Simulation summary

G0W0@ωB97X-D3(BJ)//ωB97X-D3(BJ) predicts that gaseous TeCl2 (name: tellurium dichloride) has a binding energy of occupied level 1 (counted from the highest, with levels of like energy grouped) of 8.7 eV.
G0W0@ωB97X-D3(BJ)//ωB97X-D3(BJ) predicts that gaseous InCl2(OtBu) (name: (tert-butoxo)dichloroindium) has a binding energy of occupied level 1 (counted from the highest, with levels of like energy grouped) of 10.5 eV.
G0W0@ωB97X-D3(BJ)//ωB97X-D3(BJ) gives gaseous YCl3(NCMe) (name: (acetonitrile)trichloroyttrium) (remark: not checked against measurements) a binding energy of occupied level 1 (counted from the highest, with levels of like energy grouped) of 10.8 eV, a binding energy of occupied level 2 (counted from the highest, with levels of like energy grouped) of 11.1 eV, a binding energy of occupied level 3 (counted from the highest, with levels of like energy grouped) of 11.6 eV, a binding energy of occupied level 4 (counted from the highest, with levels of like energy grouped) of 12.0 eV, a binding energy of occupied level 5 (counted from the highest, with levels of like energy grouped) of 14.8 eV and a binding energy of occupied level 6 (counted from the highest, with levels of like energy grouped) of 16.7 eV.
G0W0@ωB97X-D3(BJ)//ωB97X-D3(BJ) predicts that gaseous MgCp(SiH3) (name: (cyclopentadienyl)(silyl)magnesium) has a binding energy of occupied level 1 (counted from the highest, with levels of like energy grouped) of 9.0 eV.
G0W0@ωB97X-D3(BJ)//ωB97X-D3(BJ) gives gaseous CuBr2 (name: copper dibromide) (remark: not checked against measurements) a binding energy of occupied level 1 (counted from the highest, with levels of like energy grouped) of 10.4 eV, a binding energy of occupied level 2 (counted from the highest, with levels of like energy grouped) of 10.6 eV, a binding energy of occupied level 3 (counted from the highest, with levels of like energy grouped) of 11.0 eV, a binding energy of occupied level 4 (counted from the highest, with levels of like energy grouped) of 11.3 eV, a binding energy of occupied level 5 (counted from the highest, with levels of like energy grouped) of 11.5 eV and a binding energy of occupied level 6 (counted from the highest, with levels of like energy grouped) of 11.6 eV.
G0W0@ωB97X-D3(BJ)//ωB97X-D3(BJ) predicts that gaseous TiF3(NH2) (name: amidotrifluorotitanium) (remark: not checked against measurements) has a binding energy of occupied level 1 (counted from the highest, with levels of like energy grouped) of 11.1 eV, a binding energy of occupied level 2 (counted from the highest, with levels of like energy grouped) of 14.5 eV, a binding energy of occupied level 3 (counted from the highest, with levels of like energy grouped) of 14.8 eV, a binding energy of occupied level 4 (counted from the highest, with levels of like energy grouped) of 15.1 eV, a binding energy of occupied level 5 (counted from the highest, with levels of like energy grouped) of 15.6 eV and a binding energy of occupied level 6 (counted from the highest, with levels of like energy grouped) of 15.9 eV.
G0W0@ωB97X-D3(BJ)//ωB97X-D3(BJ) predicts that gaseous BOF (name: fluorooxoboron) has a binding energy of occupied level 1 (counted from the highest, with levels of like energy grouped) of 13.6 eV, a binding energy of occupied level 2 (counted from the highest, with levels of like energy grouped) of 15.6 eV and a binding energy of occupied level 3 (counted from the highest, with levels of like energy grouped) of 18.8 eV.
G0W0@ωB97X-D3(BJ)//ωB97X-D3(BJ) gives gaseous BMe2(AsH3) (name: (arsine)dimethylboron) (remark: not checked against measurements) a binding energy of occupied level 1 (counted from the highest, with levels of like energy grouped) of 6.0 eV, a binding energy of occupied level 2 (counted from the highest, with levels of like energy grouped) of 10.8 eV, a binding energy of occupied level 3 (counted from the highest, with levels of like energy grouped) of 11.0 eV, a binding energy of occupied level 4 (counted from the highest, with levels of like energy grouped) of 11.1 eV, a binding energy of occupied level 5 (counted from the highest, with levels of like energy grouped) of 13.1 eV and a binding energy of occupied level 6 (counted from the highest, with levels of like energy grouped) of 13.1 eV.
G0W0@ωB97X-D3(BJ)//ωB97X-D3(BJ) gives gaseous AlMePh (name: methyl(phenyl)aluminium) (remark: not checked against measurements) a binding energy of occupied level 1 (counted from the highest, with levels of like energy grouped) of 7.4 eV, a binding energy of occupied level 2 (counted from the highest, with levels of like energy grouped) of 9.2 eV, a binding energy of occupied level 3 (counted from the highest, with levels of like energy grouped) of 9.8 eV, a binding energy of occupied level 4 (counted from the highest, with levels of like energy grouped) of 10.2 eV, a binding energy of occupied level 5 (counted from the highest, with levels of like energy grouped) of 12.0 eV and a binding energy of occupied level 6 (counted from the highest, with levels of like energy grouped) of 12.1 eV.
G0W0@ωB97X-D3(BJ)//ωB97X-D3(BJ) predicts that gaseous GeMe2Cl2 (name: dichlorodimethylgermane) has a binding energy of occupied level 1 (counted from the highest, with levels of like energy grouped) of 11.0 eV, a binding energy of occupied level 2 (counted from the highest, with levels of like energy grouped) of 11.4 eV, a binding energy of occupied level 3 (counted from the highest, with levels of like energy grouped) of 11.7 eV, a binding energy of occupied level 4 (counted from the highest, with levels of like energy grouped) of 12.9 eV, a binding energy of occupied level 5 (counted from the highest, with levels of like energy grouped) of 13.1 eV and a binding energy of occupied level 6 (counted from the highest, with levels of like energy grouped) of 14.9 eV.
G0W0@ωB97X-D3(BJ)//ωB97X-D3(BJ) gives gaseous SiMe2Cl (name: chlorodimethylsilicon) (remark: not checked against measurements) a binding energy of occupied level 1 (counted from the highest, with levels of like energy grouped) of 8.2 eV, a binding energy of occupied level 2 (counted from the highest, with levels of like energy grouped) of 11.1 eV, a binding energy of occupied level 3 (counted from the highest, with levels of like energy grouped) of 11.8 eV, a binding energy of occupied level 4 (counted from the highest, with levels of like energy grouped) of 12.1 eV, a binding energy of occupied level 5 (counted from the highest, with levels of like energy grouped) of 12.5 eV and a binding energy of occupied level 6 (counted from the highest, with levels of like energy grouped) of 12.9 eV.
G0W0@ωB97X-D3(BJ)//ωB97X-D3(BJ) predicts that gaseous SiH3(SMe) (name: (methanethiolato)silane) has a binding energy of occupied level 1 (counted from the highest, with levels of like energy grouped) of 9.4 eV, a binding energy of occupied level 2 (counted from the highest, with levels of like energy grouped) of 11.2 eV, a binding energy of occupied level 3 (counted from the highest, with levels of like energy grouped) of 12.4 eV, a binding energy of occupied level 4 (counted from the highest, with levels of like energy grouped) of 12.9 eV, a binding energy of occupied level 5 (counted from the highest, with levels of like energy grouped) of 13.5 eV and a binding energy of occupied level 6 (counted from the highest, with levels of like energy grouped) of 15.3 eV.
G0W0@ωB97X-D3(BJ)//ωB97X-D3(BJ) gives gaseous Sn(OH)(Me-amd) (name: (N,N'-dimethylacetamidinato)(hydroxo)tin) a binding energy of occupied level 1 (counted from the highest, with levels of like energy grouped) of 8.3 eV.
G0W0@ωB97X-D3(BJ)//ωB97X-D3(BJ) predicts that gaseous BMe(AsH3) (name: (arsine)(methyl)boron) (remark: a ground state's spin is unsure) has a binding energy of occupied level 1 (counted from the highest, with levels of like energy grouped) of 8.0 eV, a binding energy of occupied level 2 (counted from the highest, with levels of like energy grouped) of 10.5 eV, a binding energy of occupied level 3 (counted from the highest, with levels of like energy grouped) of 13.0 eV, a binding energy of occupied level 4 (counted from the highest, with levels of like energy grouped) of 14.9 eV and a binding energy of occupied level 5 (counted from the highest, with levels of like energy grouped) of 15.0 eV.
G0W0@ωB97X-D3(BJ)//ωB97X-D3(BJ) gives gaseous ScH (name: scandium monohydride) (remark: not checked against measurements; a ground state's spin is unsure; spin-contaminated) a binding energy of occupied level 1 (counted from the highest, with levels of like energy grouped) of 6.2 eV, a binding energy of occupied level 2 (counted from the highest, with levels of like energy grouped) of 9.9 eV and a binding energy of occupied level 3 (counted from the highest, with levels of like energy grouped) of 38.8 eV.
G0W0@ωB97X-D3(BJ)//ωB97X-D3(BJ) gives gaseous InCl3(OMe2) (name: trichloro(dimethyl ether)indium) a binding energy of occupied level 1 (counted from the highest, with levels of like energy grouped) of 11.4 eV.
G0W0@ωB97X-D3(BJ)//ωB97X-D3(BJ) gives gaseous TaBr (name: tantalum monobromide) (remark: not checked against measurements; a ground state's spin is unsure) a binding energy of occupied level 1 (counted from the highest, with levels of like energy grouped) of 7.0 eV, a binding energy of occupied level 2 (counted from the highest, with levels of like energy grouped) of 7.8 eV, a binding energy of occupied level 3 (counted from the highest, with levels of like energy grouped) of 8.2 eV, a binding energy of occupied level 4 (counted from the highest, with levels of like energy grouped) of 11.3 eV, a binding energy of occupied level 5 (counted from the highest, with levels of like energy grouped) of 12.5 eV and a binding energy of occupied level 6 (counted from the highest, with levels of like energy grouped) of 23.8 eV.
G0W0@ωB97X-D3(BJ)//ωB97X-D3(BJ) predicts that gaseous InCl2(OPh) (name: dichloro(phenoxo)indium) has a binding energy of occupied level 1 (counted from the highest, with levels of like energy grouped) of 8.6 eV.
G0W0@ωB97X-D3(BJ)//ωB97X-D3(BJ) gives gaseous BeH2 (name: beryllium dihydride) a binding energy of occupied level 1 (counted from the highest, with levels of like energy grouped) of 12.0 eV.
G0W0@ωB97X-D3(BJ)//ωB97X-D3(BJ) predicts that gaseous InF2I (name: difluoroiodoindium) has a binding energy of occupied level 1 (counted from the highest, with levels of like energy grouped) of 10.9 eV.
G0W0@ωB97X-D3(BJ)//ωB97X-D3(BJ) predicts that gaseous GeCl3(dmp) (name: trichloro(3-dimethylaminopropyl)germane) has a binding energy of occupied level 1 (counted from the highest, with levels of like energy grouped) of 9.3 eV, a binding energy of occupied level 2 (counted from the highest, with levels of like energy grouped) of 11.0 eV, a binding energy of occupied level 3 (counted from the highest, with levels of like energy grouped) of 11.6 eV, a binding energy of occupied level 4 (counted from the highest, with levels of like energy grouped) of 11.9 eV, a binding energy of occupied level 5 (counted from the highest, with levels of like energy grouped) of 12.6 eV and a binding energy of occupied level 6 (counted from the highest, with levels of like energy grouped) of 13.0 eV.
G0W0@ωB97X-D3(BJ)//ωB97X-D3(BJ) predicts that gaseous Al(OEt) (name: ethoxoaluminium) has a binding energy of occupied level 1 (counted from the highest, with levels of like energy grouped) of 8.8 eV.
G0W0@ωB97X-D3(BJ)//ωB97X-D3(BJ) gives gaseous AgH (name: silver monohydride) (remark: not checked against measurements) a binding energy of occupied level 1 (counted from the highest, with levels of like energy grouped) of 9.1 eV, a binding energy of occupied level 2 (counted from the highest, with levels of like energy grouped) of 12.5 eV and a binding energy of occupied level 3 (counted from the highest, with levels of like energy grouped) of 13.4 eV.
G0W0@ωB97X-D3(BJ)//ωB97X-D3(BJ) predicts that gaseous SeH(OEt) (name: ethoxohydridoselenium) has a binding energy of occupied level 1 (counted from the highest, with levels of like energy grouped) of 9.1 eV, a binding energy of occupied level 2 (counted from the highest, with levels of like energy grouped) of 10.7 eV, a binding energy of occupied level 3 (counted from the highest, with levels of like energy grouped) of 12.0 eV, a binding energy of occupied level 4 (counted from the highest, with levels of like energy grouped) of 13.0 eV, a binding energy of occupied level 5 (counted from the highest, with levels of like energy grouped) of 13.8 eV and a binding energy of occupied level 6 (counted from the highest, with levels of like energy grouped) of 14.2 eV.